hybrid DFT (HSE06) gives interstitial Ca in CaCuN [P42/mmc] (remark: further charges may be stable) a (+2/+1) double donor level above the valence band of 1.33 eV, a (+2/+1) double donor level below the conduction band of 0.06 eV, a (+1/0) donor level above the valence band of 1.37 eV and a (+1/0) donor level below the conduction band of 0.01 eV.